| crystal | symmetry | case | functional | remark | result |
|---|---|---|---|---|---|
| wurtzite GaN | P63mc | Fe on Ga's site next to a vacancy of Ga, net spin 5 μB at charge -1 and 6 μB at charge -2 | DFT-HSE06 | may be a broken-symmetry spin state; the spin is unsure | mass-weighted displacement ΔQ between the charge states (-1/-2) 1.25 amu^½ Å; largest displacement of an atom between the charge states (-1/-2) 0.09 Å |
| alpha-aluminum oxide | R-3c | Au replacing Al (Au<sub>Al</sub>), M<sub>tot</sub> = 1 μ_B at q = +1, M<sub>tot</sub> = 2 μ_B at q = 0 | HISS | - | mass-weighted displacement ΔQ between the charge states (+1/0) 1.84 amu^½ Å; largest displacement of an atom between the charge states (+1/0) 0.13 Å |